Simulation summary

Calculations on a (1 0 0) slab of AgBa2O6Sb in I4/m, tetragonal (5.6 Å thin film) with HSE06 yield a valence band maximum below the vacuum level of 6.3 eV.

Calculations on GaAlSTe2 in Cc with r²SCAN yield a formation energy per atom of -0.6 eV per atom.

Calculations on a bromine-for-oxygen substitution (Br_{O}) in rock-salt CaO in Fm-3m, cubic (1 of 16 replaced) with MS1 (remark: doubtful: it includes the strain energy of another functional's geometry) yield a ΔE_sub of 6.4 eV.

Calculations on a neutral strontium antisite on the cesium site (Sr_{Cs}) (14-fold site) in AsCs2SbSr2 in P4mm, tetragonal (supercell size: 24 atoms) with r²SCAN yield a mean outward displacement of first-shell atoms from the defect site of -0.007 Å and a greatest distance moved by any host atom of 0.377 Å.

With MS1, we obtain for a 2D form of Ge8S3Se3Te2 in Cm, monoclinic (2 ML) (remark: doubtful) a valence band maximum below the vacuum level of 4.5 eV.

Calculations on a (1 1 1) slab of Ag3In8Zn in Pm-3m, cubic (7.5 Å thin film) with r²SCAN+D4 yield a surface energy per unit area of 0.7 J/m².

With N12, we obtain for a neutral tantalum antisite on the cobalt site (Ta_{Co}) (site 1 of 2) in AlCo6Ta in P-6m2, hexagonal (supercell size: 24 atoms) a near-Fermi-level density of states (DOS, window half-width ≈ 0.4 eV) of 1.312 states/eV per atom, a spin polarization near the Fermi level of -6.86 %, a total magnetization of the cell of 3.375 Bohr magnetons and a maximum local spin moment of 0.422 Bohr magnetons.

With HSE12s, we obtain for a (1 1 0) slab of GeHfO4 in I41/amd, tetragonal (11.8 Å thin film) a computed Eg (direct) of 5.714 eV.